Calculated properties

A sheet of stibnite antimony(III) sulfide in Pnma, no. 62 (1L) was studied in DFT-LDA, where its EA equals 4.44 eV.

Eu$_5$Pd$_2$ in C2/c, no. 15 was studied in DFT (PBEsol), where its average volume per atom equals 29.5 Å3/atom.